According to transition-state theory on ωB97M-V//r2SCAN+rVV10, the reaction O-H* + Zr(NMe2)4 → O-Zr(NMe2)3* + HNMe2 (with further changes of bonds; Zr(NMe2)4 = tetrakis(dimethylamido)zirconium) on amorphous SiO2 with 4.1 OH per nm² (1.45 nm² cell, gas at 10 Pa) (remark: not checked against measurements; an upper limit; one patch of a glass that a learned potential made; other bonds change too; the slab has a lower form) has a Arrhenius activation energy of desorption of the gaseous product (250 °C) of 1.18 eV and a log10 of the rate constant of desorption of the gaseous product in s⁻¹ (250 °C) of 6.0.